Simulation summary

* non-crystalline InGaZnO$_{4}$, reaction Ga-O + H2 → Ga-H + H-O of one molecule with one Ga-O bond, breaking one 1.84 Å bond picked to give a low-energy product, where the target Ga has 4 bonds to O and the outgoing O has 2 to Ga and 1 to Zn, the breaking one meeting the others at 89° and 96°: r2SCAN on r2SCAN+rVV10 geometries (remark: not checked against measurements; a learned potential made the glass; the search is unsure in glasses with a metal) energy of the molecule beside the bond before it reacts (relative to the free gas and the empty glass) 1.03 eV